We ran HSE06 hybrid DFT on a substitutional silver impurity at the zinc site (site 2 of 2) in α-V2Zn3O8 (1 in 6) and found that its unit-cell parameter a is 6.112 Å, its b is 11.59 Å, its c is 8.447 Å, its mean dopant-site bond length (CN = 6) is 2.249 Å and its ΔV/V (per-atom volumes) is 2.812 %. When a neutral interstitial nitrogen atom in Al4InAu3Ca2 (P-4m2) (30-atom cell, from the pure elements) is calculated with PET-OMat-S (machine-learned potential), the defect formation enthalpy ΔHf is -0.5 eV. When BaYCu2Ge2 (P-3m1) is calculated with r2SCAN meta-GGA, the unit-cell parameter a is 4.361 Å and the c is 8.084 Å. We ran MACE-MPA-0 (machine-learned potential) on Nb8BC3 (C2/m) and found that its G_Hill is 77.32 GPa, its Hill-averaged Young's modulus is 209.2 GPa, its highest Γ-point phonon frequency of the simulation cell is 572.2 cm-1, its E_mix (ref. Nb2C and Nb2B, both Pnnm) is -2.540 meV per atom, its Poisson's ratio νH in the Hill approximation is 0.353 and its isotropic aggregate VP is 6.644 km s⁻¹.